First-principles data

NiSbS (space group P213), (001) surface, 8.8 Å film; LDA (remark: doubtful: it includes the strain energy of another functional's geometry); γ_surf: 0.8 J/m^2
Mg₃Sc(111) surface (space group Pm3̄m, cubic), 5.2 Å film; r²SCAN (remark: doubtful: it includes the strain energy of another functional's geometry); γ_surf: 0.9 J/m^2
KAsF₆(112̄0) surface (space group R3̄, rhombohedral), 11.1 Å film; r²SCAN; γ_surf: 0.1 J/m^2
Ru₃Ga(100) surface (space group I4/mmm, tetragonal), 7.4 Å film; rev-vdW-DF2 (remark: doubtful: it includes the strain energy of another functional's geometry); γ_surf: 2.7 J/m^2
Si₃C₂Ge(100) surface (space group I4̄m2, tetragonal), 9.7 Å film; PET-OMAD-S (machine-learned potential); γ_surf: 1.3 J/m^2
SrPtSi(001) surface (space group P2₁3, cubic), 9.7 Å film; PET-MAD-S 1.6 (machine-learned potential); γ_surf: 1.2 J/m^2
PtNiSi₂(010) surface (space group Pmc2₁, orthorhombic), 17.6 Å film; GGA-PBE; γ_surf: 2.0 J/m^2
MnFe₅(100) surface (space group C2/m, monoclinic), 6.8 Å film; GGA-PBEsol; γ_surf: 3.2 J/m^2
Cu3Sn (space group Pmmn), (100) surface, 6.5 Å film; PET-OMat-S (machine-learned potential); γ_surf: 1.0 J/m^2
Au(110) surface, 13.3 Å film; revPBE (remark: doubtful: it includes the strain energy of another functional's geometry); γ_surf: 1.1 J/m^2; vs measured: Au (Fm-3m): mean surface energy 1.35 J/m² (solid-vapor)
rhombohedral Ni₃S₂(101̄1) surface, 12.0 Å film; r²SCAN (remark: doubtful: it includes the strain energy of another functional's geometry); γ_surf: 0.8 J/m^2
WN(101̄0) surface (space group P6₃mc, hexagonal), 5.1 Å film; rev-vdW-DF2; γ_surf: 1.5 J/m^2
NiCu6 (space group C2/m), (100) surface, 12.4 Å film; LDA (remark: doubtful: it includes the strain energy of another functional's geometry); γ_surf: 2.0 J/m^2
PbTe (space group P63/mmc), (010) surface, 15.5 Å film; r²SCAN; γ_surf: 0.3 J/m^2
cubic TaC(110) surface, 6.3 Å film; GGA-PBEsol; γ_surf: 3.6 J/m^2; vs measured: TaC (phase not stated): mean surface energy 1.29 J/m² (1373 K)
2H-AlP(101̄0) surface, 10.0 Å film; GGA-PBE (remark: doubtful: it includes the strain energy of another functional's geometry); γ_surf: 0.8 J/m^2
Ga₃Al₃As₂PSb₃(101̄0) surface (space group P31m, trigonal), 12.5 Å film; PBEsol+D3 (remark: doubtful: it includes the strain energy of another functional's geometry); γ_surf: 0.7 J/m^2
ilmenite-type ZnTiO₃(0001) surface (space group R3̄, rhombohedral), 9.2 Å film; LDA (remark: doubtful: it includes the strain energy of another functional's geometry); γ_surf: 1.0 J/m^2
α′-Ag3In (space group Pm-3m), (111) surface, 4.9 Å film; PET-OMAD-S (machine-learned potential); γ_surf: 0.8 J/m^2
NbWGe2Si2 (space group C2/m), (100) surface, 4.1 Å film; PET-MAD-S 1.6 (machine-learned potential); γ_surf: 1.5 J/m^2
anti-PbCl2-type Rb₂S(010) surface, 5.0 Å film; PET-OMat-S (machine-learned potential); γ_surf: 0.1 J/m^2
SrCaSTe(112̄0) surface (space group R3m, rhombohedral), 6.6 Å film; GGA-PBE; γ_surf: 0.7 J/m^2
SrPd₂Ge₂(100) surface (space group I4/mmm, tetragonal), 6.6 Å film; optB88-vdW (remark: doubtful: it includes the strain energy of another functional's geometry); γ_surf: 1.1 J/m^2
PtPd₅Si₃(010) surface (space group Amm2, orthorhombic), 5.6 Å film; GGA-PBE; γ_surf: 1.4 J/m^2